Computed values

At the HSE06 level, Zn8Pt2NbTa (space group C2/m) shows a D(E) averaged from about 0.4 eV below to about 0.4 eV above EF of 0.411 states/eV per atom.